RPBE + transition-state theory with a kT/h prefactor predicts that the •Si≡C3 defect near the SiO₂/4H-SiC(11̄00) interface (0.2 Å into the 4H-SiC from interface 1, total charge 0, reaction: Si• + HF → Si-F + H) (remark: one path at one site in one model; the released atom ends up bonded, not free; a higher saddle may be missing; not checked against measurements) has a log₁₀ of the forward reaction rate (s⁻¹) including zero-point energy at 125 °C of 1.6 and a log₁₀ of the forward reaction rate (s⁻¹) including zero-point energy at 400 °C of 6.4.
HSE06 + transition-state theory with a kT/h prefactor gives a near-interface Si dangling bond with three Si back-bonds at HfSiO₄/Si(001) (0.5 Å into the Si from interface 2, the lower (001) face of Si against HfSiO4, total charge -1, reaction: Si-H + H in a bond of the channel → bare Si + H2) (remark: one path at one site in one model; the bonds that change differ from those named; this method missed its lab check) a log₁₀ of the forward reaction rate (s⁻¹) including zero-point energy at 125 °C of -2.3, a log₁₀ of the forward reaction rate (s⁻¹) including zero-point energy at 400 °C of 4.2, a zero-point-corrected log10 of the reverse reaction rate in s⁻¹ at 125 °C of 1.5 and a zero-point-corrected log10 of the reverse reaction rate in s⁻¹ at 400 °C of 6.4.
RPBE + transition-state theory with a kT/h prefactor predicts that an O vacancy near the interface of Al2O3 on cation-terminated In0.5Ga0.5As(001) (1.0 Å into the amorphous Al2O3 from interface 1, the upper cation-terminated (001) face of In0.5Ga0.5As against Al2O3, total charge 0, reaction: the O vacancy + H2 → 2 H on its cations) (remark: one path at one site in one model; not checked against measurements) has a log₁₀ of the forward reaction rate (s⁻¹) including zero-point energy at 125 °C of 9.1, a log₁₀ of the forward reaction rate (s⁻¹) including zero-point energy at 400 °C of 10.9, a zero-point-corrected log10 of the reverse reaction rate in s⁻¹ at 125 °C of -4.4 and a zero-point-corrected log10 of the reverse reaction rate in s⁻¹ at 400 °C of 2.9.
r²SCAN + transition-state theory with a kT/h prefactor gives V_O near the SiO₂/Si(110) interface (5.0 Å into the amorphous SiO2 from interface 1, total charge 0, reaction: Si-Si + a free H atom → Si• + H-Si, or a bridge of H) (remark: one path at one site in one model; not checked against measurements) a log₁₀ of the forward reaction rate (s⁻¹) including zero-point energy at 125 °C of -0.4, a log₁₀ of the forward reaction rate (s⁻¹) including zero-point energy at 400 °C of 5.3, a zero-point-corrected log10 of the reverse reaction rate in s⁻¹ at 125 °C of -16.9 and a zero-point-corrected log10 of the reverse reaction rate in s⁻¹ at 400 °C of -4.5.
HSE06 + transition-state theory with a kT/h prefactor gives a dangling bond of O3≡Si• type near the SiO₂/Si₀.₅Ge₀.₅(001) interface (Si₀.₅Ge₀.₅ strained to Si) (3.6 Å into the amorphous SiO2 from interface 2, total charge 0, reaction: Si-H → bare Si + H on a nearby anion) (remark: one path at one site in one model; this method missed its lab check) a log₁₀ of the forward reaction rate (s⁻¹) including zero-point energy at 125 °C of -33.5, a log₁₀ of the forward reaction rate (s⁻¹) including zero-point energy at 400 °C of -14.3, a zero-point-corrected log10 of the reverse reaction rate in s⁻¹ at 125 °C of -1.6 and a zero-point-corrected log10 of the reverse reaction rate in s⁻¹ at 400 °C of 4.6.